## a free-standing (110) film of 3 cation layers cut from polar orthorhombic (Pca21) HfO2, polar axis c, bare
r²SCAN+rVV10 results
remark: not checked against measurements; it may have no barrier to the lower form; only metastable; the k-mesh can miss a band edge
IP (average of both sides): 5.12 eV
electron affinity referenced to the mean vacuum level of the two surfaces: 1.89 eV
calculated Eg (counting any surface states): 3.23 eV